Computed values

At the r²SCAN level, Mg4YCu2 [R-3m] shows a lattice constant a of 4.832 Å, a unit-cell edge length c of 20.47 Å, a calculated density of 3.769 g/cm^3, a ⟨d<sub>NN</sub>⟩ of 2.671 Å and a shortest interatomic distance of 2.605 Å.

In experiments on GeTe (R3m), a = 4.164, c = 10.69 Å (rhombohedral, 298 K, hexagonal axes). At the HSE level, α-GeTe [R3m] shows a lattice constant a of 4.177 Å and a unit-cell edge length c of 11.08 Å.

At the GGA-PBEsol level, Fe3Co2Ni3 [P3m1] shows a lattice constant a of 2.461 Å and a unit-cell edge length c of 16.18 Å.

In the lab, Pd2Al3 (P-3m1) shows a = 4.22, c = 5.15 Å (Ni2Al3 type (D5_13), hexagonal, X-ray diffraction). At the r²SCAN level, δ-Pd2Al3 [P-3m1] shows a lattice constant a of 4.214 Å and a unit-cell edge length c of 5.167 Å.

According to r²SCAN, Sc<sub>2</sub>SnN [No. 194] has a lattice constant a of 3.295 Å, a unit-cell edge length c of 14.41 Å, a calculated density of 5.457 g/cm^3, a ⟨d<sub>NN</sub>⟩ of 2.449 Å and a shortest interatomic distance of 2.239 Å.

At the GGA-PBEsol level, a Co-for-Ni substitution in GdNi<sub>2</sub>O<sub>4</sub> [No. 88] (1/8 substitution) shows a lattice constant a of 5.573 Å, a unit-cell edge length c of 9.522 Å, an average of the 4 shortest interatomic distances from the doping site of 1.833 Å and a ΔV/V (per-atom volumes) of 0.095 %.

According to r²SCAN, a Si-for-Ga substitution in Mg<sub>3</sub>Ni<sub>2</sub>Ga [No. 227] (1/4 substitution) has a lattice constant a of 11.37 Å, an average of the 6 shortest interatomic distances from the doping site of 2.377 Å and a ΔV/V (per-atom volumes) of -1.119 %.

According to r²SCAN+D3(BJ), O substituting for Se (site 5 of 5) in Hf4S2Se5Te [Pm] (1 in 10) has a lattice constant a of 6.423 Å, a b of 3.720 Å, a unit-cell edge length c of 12.57 Å, an average of the 3 shortest interatomic distances from the doping site of 2.105 Å and a ΔV/V (per-atom volumes) of -2.022 %.

At the HSE level, a Rh-for-Nb substitution in monoclinic AlNbO<sub>4</sub> [No. 12] (1/6 substitution) shows a lattice constant a of 12.08 Å, a b of 3.771 Å, a unit-cell edge length c of 6.421 Å, an average of the 6 shortest interatomic distances from the doping site of 1.948 Å and a ΔV/V (per-atom volumes) of -0.452 %.

According to r²SCAN, Sc<sub>2</sub>In<sub>3</sub>AlN<sub>6</sub> [No. 25] has a lattice constant a of 3.178 Å, a b of 4.552 Å and a unit-cell edge length c of 9.576 Å.

According to GGA-PBEsol, RhPd<sub>6</sub>Ni [No. 123] has a lattice constant a of 3.824 Å and a unit-cell edge length c of 7.656 Å.

At the GGA-PBEsol level, a Ge-for-Sb substitution (next to 2 S) in ordered Sb<sub>2</sub>S<sub>1.5</sub>Te<sub>1.5</sub> [No. 1] (1/12 substitution) shows a lattice constant a of 7.123 Å, a b of 7.207 Å, a unit-cell edge length c of 8.200 Å, an average of the 2 shortest interatomic distances from the doping site of 2.340 Å and a ΔV/V (per-atom volumes) of -2.232 %.